Crystal & Symmetry & System & Method & Remark & Volume per atom [A^3/atom] \\
\hline
HgZnTe2 & P3m1 & - & PET-OMat-S (machine-learned potential) & - & 33 \\
hexagonal Hf1 S1 Se1 & P6₃mc & +0.75% uniaxial strain along [1-100] & r²SCAN+rVV10 & - & 24 \\
orthorhombic Si4 Ti1 V1 & F222 & -1.5% biaxial strain in the (001) plane & GGA-PBEsol & - & 13 \\
orthorhombic N3 Sc2 Ti1 & Cmmm & - & r²SCAN+SOC & - & 11 \\
rhombohedral As4 In7 P1 Sb2 & R3m & +3% biaxial strain in the (10-10) plane & r²SCAN & - & 31 \\
Ba2TaPt4Si3 & P-4m2 & - & HSE & - & 20 \\
tetragonal Ba1 Sb2 Zn1 & P4/nmm & +0.8% biaxial strain in the (001) plane & r²SCAN+SOC & - & 31 \\
hexagonal close-packed Ar & - & - & r²SCAN+D3(BJ) & doubtful: two programs disagree under rVV10 & 37 \\